Simulation summary

Compound	Space group	Functional	Result
CaMgPd6	P4/mmm	DFT (r2SCAN)	interband contribution to ε2 at 3 eV 12; interband contribution to ε2 at 5 eV 5.3
Rb2USe2Br2	I4/mmm, no. 139	r2SCAN+rVV10	me* (DOS) 4.9 m₀; CB effective density of states at 300 K 2.7e+20 cm^-3; energy separation to the next conduction band of the same spin 0.12 eV; effective mass of a hole (m*h) 7.9 m₀; hole DOS mass mdh 6.4 m₀; effective valence band density of states (300 K) 4e+20 cm^-3
C13H8N2OTe	C2, no. 5	r2SCAN+rVV10	hole effective mass along the b axis 2.7 m₀; hole effective mass along the a axis 5.8 m₀
YPtZn	Pnma, no. 62	DFT (r2SCAN)	N(EF) with SOC 0.49 per eV per atom; E_coh with spin-orbit coupling 4.59 eV/atom